Calculated properties

GaO4ScZn [R3m], P-on-O substitution (next to 3 Sc and 1 Zn), 1 in every 16 substituted | DFT (PBEsol) | net spin moment of the cell 1 μB | largest spin moment on one atom 0.282 μB
Ga5AlP3Sb3 [Pmm2], neutral Ga vacancy (site 4 of 5), 24-atom cell | DD-RSH-CAM (remark: doubtful) | net spin moment of the cell 0.500 μB | largest spin moment on one atom 0.078 μB